Task: estimate the r²SCAN result for the (132) surface of MgZn2O3 in Imm2 (ending in MgZn2O3 over MgZn2O3, from the bulk band edges).
Answer: IP 5.97 eV

Q: What does HSE give for V_Se in K4GeSe4 in P-43n (Wyckoff site 24i, x = 0.1, y = 0.35, z = 0.61) (remark: further charges may be stable)?
A: The (2+/+) thermodynamic transition level above the valence band edge is 0.72 eV, the (2+/+) thermodynamic transition level below the conduction band edge is 2.51 eV, the (+/0) thermodynamic transition level above the valence band edge is 1.21 eV and the donor ionization energy (+/0) is 2.02 eV.

Q: What does r2SCAN with HSE06 band edges give for Nd_Zr in ZrHf3O8 in P1?
A: The ZPL of the conduction-band-to-defect transition (initial charge state 0) is 4.92 eV, the E_rel (e⁻ capture at q = 0) is 1.30 eV, the average phonon energy for electron capture in charge state 0 is 68 meV, the Huang–Rhys factor S (lower bound, electron capture, q = 0) is 19.2, the classical CC-diagram barrier to nonradiative electron trapping by a defect of charge 0 is 2.50 eV and the luminescence band maximum for radiative capture of an electron by the defect with charge 0 is 3.61 eV.

Q: What does r2SCAN+rVV10 give for AlAu2Ba6 in Fmmm?
A: The shortest Ba–Au bond length is 3.37 angstrom and the shortest Ba–Al bond length is 3.48 angstrom.

Q: What does r2SCAN with HSE06 band edges give for V_Sc in scandium(III) selenide in Fddd (at (0.12, 0.12, 0.38), Wyckoff 16g, synthesis conditions most conducive to this defect) (remark: further charges may be stable)?
A: The formation energy at the VBM for charge state +1 is 1.84 eV, the formation energy at the VBM for charge state -1 is 2.52 eV and the formation energy at the VBM for charge state -3 is 3.48 eV.

Q: What does r2SCAN with HSE06 band edges give for N_O in zinc orthotitanate in P4322 (8d site (0.02, 0.26, 0.25))?
A: The (3+/+) thermodynamic transition level above the valence band edge is 0.78 eV, the (3+/+) thermodynamic transition level below the conduction band edge is 3.38 eV, the (+/0) thermodynamic transition level above the valence band edge is 1.35 eV, the donor ionization energy (+/0) is 2.81 eV, the acceptor ionization energy (0/-) is 1.59 eV and the (0/-) thermodynamic transition level below the conduction band edge is 2.57 eV.

Q: What does r2SCAN+U give for the (001) face of CoBa2F6 in I4/mmm (outermost layer F, subsurface Ba and, on the other side, outermost layer CoF2, subsurface F)?
A: The γ_avg is 0.68 J m⁻², the E_CBM − E_SS (lowest unoccupied surface state) is 0.80 eV and the mean direction-averaged surface stress (tensile positive) is 1.7 N/m.

Q: What does r2SCAN with HSE06 band edges give for V_O in inverse spinel magnesium orthostannate in Imma (Wyckoff site 8h, x = 0, y = 0.02, z = 0.24, growth conditions giving the lowest defect formation energy) (remark: further charges may be stable)?
A: The E_form (E_F at midgap) is 1.46 eV.

Task: estimate the HSE result for Mg_Si–O_i in 4H-silicon carbide (remark: shallow levels aren't counted).
Answer: highest thermodynamically stable charge state 1 e and most negative thermodynamically stable charge state -2 e

Q: What does r2SCAN+U give for the (001) surface of Ba2CoSi2O7 in P-421m (ending in 2 Ba over 2 O, from the bulk band edges)?
A: The IP is 2.09 eV.

Q: What does r²SCAN give for the (001) face of strontium thioaluminate in Fddd (outermost layer half a layer of Sr, subsurface S, from the bulk band edges)?
A: The conduction band minimum below the vacuum level is 0.59 eV.

Task: estimate the RPA+ on HSE06's orbitals result for a Frenkel pair (V_O + O_i) in fluorite-type thoria (remark: not checked against measurements).
Answer: energy of formation as dissociated, fully charged defects 5.03 eV

Task: estimate the r2SCAN+rVV10 result for the (111) face of GaY2Te in Cmcm (outermost layer YGa, subsurface Y).
Answer: WF 3.49 eV

Task: estimate the r²SCAN result for the (101) face of cupromolybdite (Mo2Cu3O9) (outermost layer 2 O (out of 3 O), subsurface Cu, 2 O (out of 3 O), Mo (out of MoO), O (out of MoO), O (out of 3 O), Mo, O (out of 3 O) and O).
Answer: change in distance of the outermost O atoms from the slab midplane on relaxation -0.03 angstrom

Q: What does r²SCAN give for the (100) face of V6MgO15 in Cm (outermost layer O, subsurface O, V and O)?
A: The WF is 5.15 eV.

Task: estimate the HSE result for the (010) face of ZnCuF4 in C2/c (outermost layer 4 F, subsurface Zn, from the bulk band edges).
Answer: conduction band minimum below the vacuum level 4.70 eV

Q: What does r²SCAN give for lammerite (copper arsenate) in P21/c?
A: The formation enthalpy is -1.08 eV/atom.
In experiments on it, the formation enthalpy is -1522.6 kJ/mol (298 K).

Task: estimate the r2SCAN+rVV10 result for a random mixed crystal of Mn0.5V1.5O5 in Pmmn.
Answer: average magnitude of the local Mn spin moment (atomic spheres) 1.48 μB

Task: estimate the r2SCAN with HSE06 band edges result for interstitial O in SrCa3O4 in Pm-3m (in the growth that favours it most) (remark: further charges may be stable).
Answer: E_form (E_F at midgap) 1.96 eV

Task: estimate the r2SCAN+rVV10 with HSE06 band edges result for Se vacancy in SiAs4Se8 in F-43m (site 16e at 0.62 0.62 0.62, in the growth that favours it most) (remark: further charges may be stable).
Answer: formation energy at the VBM for charge state +2 0.51 eV, formation energy at the VBM for charge state +1 1.05 eV and formation energy at the VBM for charge state 0 1.00 eV

Q: What does r²SCAN give for the (101) face of SnRuMn2 in I-4m2 (outermost layer half a layer of Mn, subsurface Mn and Ru)?
A: The WF is 3.81 eV.

Task: estimate the r2SCAN with HSE06 band edges result for S_Si in BeAg2SiS4 in I-4 (at the allowed chemical potentials that minimize its formation energy).
Answer: formation energy at the VBM for charge state -4 11.59 eV

Task: estimate the HSE result for the (111) face of rubidium dodecahydro-closo-dodecaborate in Fm-3 (outermost layer 3 H, subsurface Rb, from the bulk band edges).
Answer: IP 7.48 eV

Q: What does HSE give for interstitial Zr diffusion in corundum aluminum oxide in R-3c (q = +4) (remark: 2 of the search's elastic bands or relaxations gave no result, which could hide a lower path)?
A: The migration barrier for 3D percolation is 4.19 eV.

Q: What does r²SCAN give for the (101) surface of RuNbO4 in I41md (ending in O over RuO2)?
A: The WF is 5.88 eV.

Q: What does r2SCAN with HSE06 band edges give for N_As in zinc monoarsenide in Pbca (at the allowed chemical potentials that minimize its formation energy)?
A: The formation energy at the VBM for charge state 0 is 2.60 eV, the formation energy at the VBM for charge state -1 is 3.65 eV and the formation energy at the VBM for charge state -2 is 4.04 eV.

Q: What does r²SCAN give for the (001) face of Al3CoMn2 in P4/mmm (outermost layer Al, subsurface Co)?
A: The WF is 3.41 eV.

Task: estimate the r2SCAN with HSE06 band edges result for Sr_Ag in AuAgBa4O6 in Cmcm (at the allowed chemical potentials that minimize its formation energy).
Answer: formation energy at the VBM for charge state +1 0.24 eV and formation energy at the VBM for charge state -1 4.58 eV

Q: What does r2SCAN+rVV10 give for ZrSe2Br2 in C2/m?
A: The E_exfol is 14.7 meV/Å², the exfoliation energy E_exf is 62 meV/atom, the single-layer ionization energy (IE) is 6.14 eV and the χ (monolayer) is 4.39 eV.

Task: estimate the r²SCAN result for the (110) surface of Co2C in Pnnm (ending in Co over Co and 2 C).
Answer: γ_surf 2.06 J m⁻²

Task: estimate the HSE result for V_P in Al3InP4 in P-43m.
Answer: (3+/+) thermodynamic transition level above the valence band edge 0.38 eV, (3+/+) thermodynamic transition level below the conduction band edge 2.03 eV, (+/0) thermodynamic transition level above the valence band edge 1.70 eV, donor ionization energy (+/0) 0.71 eV, acceptor ionization energy (0/-) 1.70 eV and (0/-) thermodynamic transition level below the conduction band edge 0.71 eV

Task: estimate the HSE result for the (110) face of Ba3Bi2P4O16 in C2/c (outermost layer O (out of 3 O), subsurface 2 O (out of 3 O) and Ba, from the bulk band edges).
Answer: conduction band minimum below the vacuum level 1.71 eV